HSE06 on r2SCAN geometries run on am-InGaZnO4, In atom (neighbours O at 2.13, 2.24, 2.27, 2.28 and 2.43 Å; nearest metal Ga at 2.98 Å; 2.12 Å from the defect) with the most spin in its sphere at an O vacancy (charge +1; the missing O was bonded to 1 In, 1 Ga and 1 Zn; nearest metals Ga at 1.8 Å, In at 2.1 Å, Zn at 2.7 Å, Zn at 3.0 Å and Ga at 3.4 Å) (remark: not checked against measurements; a learned potential made the glass; this method's Ga and In couplings were 30 to 70% too small in two measured radicals; the isotropic part lacks core polarization; this form is never the stable one in HSE06) finished: isotropic ¹¹⁵In hyperfine coupling = 2767 MHz, principal ¹¹⁵In hyperfine value (smallest in size) = 2694 MHz, principal ¹¹⁵In hyperfine value (middle in size) = 2699 MHz, principal ¹¹⁵In hyperfine value (largest in size) = 2908 MHz
DFT (r2SCAN) run on amorphous oxide with a metal composition of In:Ga:Zn = 1:3:6, In atom (neighbours O at 2.06, 2.14, 2.16, 2.18 and 2.25 Å; nearest metal Zn at 3.04 Å; 5.19 Å from the defect) at an O vacancy holding one H (charge 0; as H on metal; the missing O was bonded to 1 Ga and 3 Zn; nearest metals Zn at 1.6 Å, Zn at 1.7 Å, Zn at 1.8 Å, Zn at 3.5 Å and Zn at 3.5 Å) (remark: not checked against measurements; a learned potential made the glass; this method's Ga and In couplings were 30 to 70% too small in two measured radicals; the isotropic part lacks core polarization; this form is never the stable one in HSE06) finished: isotropic ¹¹⁵In hyperfine coupling = 50.7 MHz, principal ¹¹⁵In hyperfine value (smallest in size) = 48.6 MHz, principal ¹¹⁵In hyperfine value (middle in size) = 49.3 MHz, principal ¹¹⁵In hyperfine value (largest in size) = 54.4 MHz
LAK on r2SCAN geometries run on a-InZnO (In:Zn = 2:1), In atom (neighbours O at 2.09, 2.10, 2.17, 2.22, 2.23 and 2.62 Å; nearest metal Zn at 2.97 Å; 5.44 Å from the defect) at an O vacancy (charge +1; the missing O was bonded to 2 In and 2 Zn; nearest metals In at 1.8 Å, Zn at 2.3 Å, Zn at 2.6 Å, In at 2.6 Å and Zn at 3.3 Å) (remark: not checked against measurements; a learned potential made the glass; it may ionize in a larger cell; the isotropic part lacks core polarization; this form is never the stable one in HSE06) finished: isotropic ¹¹⁵In hyperfine coupling = 54.7 MHz, principal ¹¹⁵In hyperfine value (smallest in size) = 53.6 MHz, principal ¹¹⁵In hyperfine value (middle in size) = 53.7 MHz, principal ¹¹⁵In hyperfine value (largest in size) = 56.8 MHz
LAK on r2SCAN geometries run on amorphous oxide with a metal composition of In:Ga:Zn = 4:1:1, In atom (neighbours O at 2.05, 2.14, 2.16 and 2.25 Å; nearest metal In at 3.38 Å; 1.98 Å from the defect) at an O vacancy (charge +1; the missing O was bonded to 2 In and 1 Ga; nearest metals In at 1.9 Å, In at 2.0 Å, Ga at 2.8 Å, In at 3.2 Å and In at 4.0 Å) (remark: not checked against measurements; a learned potential made the glass; it may ionize in a larger cell; the isotropic part lacks core polarization; this form is never the stable one in HSE06) finished: isotropic ¹¹⁵In hyperfine coupling = 1488 MHz, principal ¹¹⁵In hyperfine value (smallest in size) = 1431 MHz, principal ¹¹⁵In hyperfine value (middle in size) = 1433 MHz, principal ¹¹⁵In hyperfine value (largest in size) = 1601 MHz
LAK on r2SCAN geometries run on a-InGaO (In:Ga = 1:1), In atom (neighbours O at 2.05, 2.14, 2.39 and 2.49 Å; nearest metal Ga at 3.24 Å; 2.65 Å from the defect) with the most spin in its sphere at an O vacancy holding one H (charge 0; as H on metal; the missing O was bonded to 2 In and 1 Ga; nearest metals Ga at 1.8 Å, In at 2.3 Å, In at 2.6 Å, In at 3.7 Å and In at 3.7 Å) (remark: not checked against measurements; a learned potential made the glass; it may ionize in a larger cell; the isotropic part lacks core polarization; this form is never the stable one in HSE06) finished: isotropic ¹¹⁵In hyperfine coupling = 7738 MHz, principal ¹¹⁵In hyperfine value (smallest in size) = 7666 MHz, principal ¹¹⁵In hyperfine value (middle in size) = 7672 MHz, principal ¹¹⁵In hyperfine value (largest in size) = 7877 MHz
HSE06 on r2SCAN geometries run on amorphous oxide with a metal composition of In:Ga:Zn = 1:2:1, In atom (neighbours O at 2.07, 2.09, 2.12 and 2.23 Å; nearest metal Ga at 2.87 Å; 1.93 Å from the defect) at an O vacancy (charge +1; the missing O was bonded to 1 In, 2 Ga and 1 Zn; nearest metals Ga at 1.8 Å, In at 1.9 Å, Ga at 2.1 Å, Zn at 2.5 Å and Zn at 3.5 Å) (remark: not checked against measurements; a learned potential made the glass; this method's Ga and In couplings were 30 to 70% too small in two measured radicals; the isotropic part lacks core polarization; this form is never the stable one in HSE06) finished: isotropic ¹¹⁵In hyperfine coupling = 1259 MHz, principal ¹¹⁵In hyperfine value (smallest in size) = 1174 MHz, principal ¹¹⁵In hyperfine value (middle in size) = 1180 MHz, principal ¹¹⁵In hyperfine value (largest in size) = 1424 MHz
HSE06 on r2SCAN geometries run on a-InZnO (In:Zn = 5:1), In atom (neighbours O at 2.05, 2.09, 2.15, 2.22 and 2.23 Å; nearest metal In at 3.13 Å; 3.96 Å from the defect) at an O vacancy (charge +1; the missing O was bonded to 2 In and 1 Zn; nearest metals In at 1.6 Å, Zn at 2.1 Å, In at 2.5 Å, In at 2.6 Å and Zn at 2.7 Å) (remark: not checked against measurements; a learned potential made the glass; it may ionize in a larger cell; this method's Ga and In couplings were 30 to 70% too small in two measured radicals; the isotropic part lacks core polarization; this form is never the stable one in HSE06) finished: isotropic ¹¹⁵In hyperfine coupling = 91.0 MHz, principal ¹¹⁵In hyperfine value (smallest in size) = 88.0 MHz, principal ¹¹⁵In hyperfine value (middle in size) = 89.0 MHz, principal ¹¹⁵In hyperfine value (largest in size) = 96.0 MHz
LAK on r2SCAN geometries run on a-InGaO (In:Ga = 1:2), In atom (neighbours O at 1.99, 2.04 and 2.10 Å; nearest metal Ga at 2.82 Å; 2.17 Å from the defect) with the most spin in its sphere at an O vacancy (charge +1; the missing O was bonded to 1 In and 2 Ga; nearest metals Ga at 1.5 Å, Ga at 2.1 Å, In at 2.2 Å, Ga at 3.4 Å and Ga at 3.4 Å) (remark: not checked against measurements; a learned potential made the glass; the isotropic part lacks core polarization; this form is never the stable one in HSE06) finished: isotropic ¹¹⁵In hyperfine coupling = 1628 MHz, principal ¹¹⁵In hyperfine value (smallest in size) = 1528 MHz, principal ¹¹⁵In hyperfine value (middle in size) = 1531 MHz, principal ¹¹⁵In hyperfine value (largest in size) = 1827 MHz
HSE06 on r2SCAN geometries run on amorphous oxide with a metal composition of In:Ga:Zn = 1:1:4, In atom (neighbours O at 2.07, 2.12, 2.20, 2.25, 2.39 and 2.57 Å; nearest metal Zn at 3.11 Å; 3.91 Å from the defect) at an O vacancy holding two H (charge +1; as two H on metals; the missing O was bonded to 2 In and 2 Zn; nearest metals Zn at 2.0 Å, In at 2.0 Å, Zn at 2.2 Å, In at 2.9 Å and Ga at 3.0 Å) (remark: a learned potential made the glass; the structure isn't a minimum in HSE06; this method's Ga and In couplings were 30 to 70% too small in two measured radicals; the isotropic part lacks core polarization; this form is never the stable one in HSE06) finished: isotropic ¹¹⁵In hyperfine coupling = -44.2 MHz, principal ¹¹⁵In hyperfine value (smallest in size) = -43.2 MHz, principal ¹¹⁵In hyperfine value (middle in size) = -44.5 MHz, principal ¹¹⁵In hyperfine value (largest in size) = -45.1 MHz
LAK on r2SCAN geometries run on amorphous In-Ga-Zn oxide (In:Ga:Zn = 2:1:3), In atom (neighbours O at 2.02, 2.14, 2.15, 2.20 and 2.20 Å; nearest metal Zn at 2.85 Å; 2.49 Å from the defect) at an O vacancy (charge +1; the missing O was bonded to 1 In, 1 Ga and 2 Zn; nearest metals Ga at 1.8 Å, Zn at 2.2 Å, Zn at 2.3 Å, In at 2.5 Å and Zn at 3.5 Å) (remark: not checked against measurements; a learned potential made the glass; the isotropic part lacks core polarization; this form is never the stable one in HSE06) finished: isotropic ¹¹⁵In hyperfine coupling = 32.2 MHz, principal ¹¹⁵In hyperfine value (smallest in size) = 27.8 MHz, principal ¹¹⁵In hyperfine value (middle in size) = 28.0 MHz, principal ¹¹⁵In hyperfine value (largest in size) = 40.8 MHz
HSE06 on r2SCAN geometries run on amorphous oxide with a metal composition of In:Ga:Zn = 1:3:2, In atom (neighbours O at 2.06, 2.07, 2.07, 2.24 and 2.36 Å; nearest metal Ga at 3.05 Å; 3.46 Å from the defect) at an O vacancy (charge +1; the missing O was bonded to 1 In, 1 Ga and 1 Zn; nearest metals Ga at 1.7 Å, Zn at 2.0 Å, In at 2.5 Å, Ga at 3.1 Å and In at 3.5 Å) (remark: not checked against measurements; a learned potential made the glass; this method's Ga and In couplings were 30 to 70% too small in two measured radicals; the isotropic part lacks core polarization; this form is never the stable one in HSE06) finished: isotropic ¹¹⁵In hyperfine coupling = -21.7 MHz, principal ¹¹⁵In hyperfine value (smallest in size) = -19.9 MHz, principal ¹¹⁵In hyperfine value (middle in size) = -22.5 MHz, principal ¹¹⁵In hyperfine value (largest in size) = -22.9 MHz
DFT (r2SCAN) run on amorphous oxide with a metal composition of In:Ga:Zn = 3:1:2, In atom (neighbours O at 2.13, 2.16, 2.22, 2.26 and 2.36 Å; nearest metal Zn at 3.09 Å; 2.0 Å from the defect) with the most spin in its sphere at an O vacancy (charge +1; the missing O was bonded to 1 In and 2 Zn; nearest metals In at 2.0 Å, Zn at 2.1 Å, Zn at 2.2 Å, In at 3.3 Å and Ga at 3.5 Å) (remark: not checked against measurements; a learned potential made the glass; this method's Ga and In couplings were 30 to 70% too small in two measured radicals; the isotropic part lacks core polarization; this form is never the stable one in HSE06) finished: isotropic ¹¹⁵In hyperfine coupling = 2747 MHz, principal ¹¹⁵In hyperfine value (smallest in size) = 2676 MHz, principal ¹¹⁵In hyperfine value (middle in size) = 2679 MHz, principal ¹¹⁵In hyperfine value (largest in size) = 2884 MHz